First-principles data

formula, case, functional, remark, result
the gas-phase dissociative ionization e⁻ + ZnEt(iPr) → ZnEt⁺ + iPr + 2 e⁻, -, PBE0-D3(BJ)//ωB97X-D3(BJ), not checked against measurements, thermodynamic energy threshold E_thr at 0 K 9.41 eV
corundum (Al2O3), "Se-for-O substitution, total magnetic moment 1 μB for q = +5 and 0 μB for q = +4", DD-r2SCAN, it has rearranged away from the named sites; an unsure charge correction; such values missed their lab check, "vertical emission energy for radiative electron capture at charge state +5 6.70 eV; vertical excitation energy from the defect level to the CBM, initial charge state +4 9.48 eV; classical (Franck-Condon) emission energy for radiative hole capture at charge +4 0.67 eV; vertical optical ionization energy, hole to the valence band, initial charge state +5 3.45 eV"
CH3CH(CH3)O adsorbed on the Ru(0001) surface, -, RPBE//rev-vdW-DF2, the same calculation in rev-vdW-DF2 missed its lab check, "reaction energy to form it from the gases CH4, H2O and H2 2.53 eV"
the reaction CH2CC* → CHCC* + H* on Mo(321), -, optB88-vdW//rev-vdW-DF2, not checked against measurements, energy of reaction with all species adsorbed separately -0.54 eV